Simulation summary

compound & case & method & highest vibrational wavenumber in the harmonic approximation [1/cm] \\
\hline
aqueous-phase [WF$_{4}$(H$_{2}$O)$_{2}$] & triplet state, octahedral geometry & B3LYP-D4/C-PCM with no outer waters & 3775 \\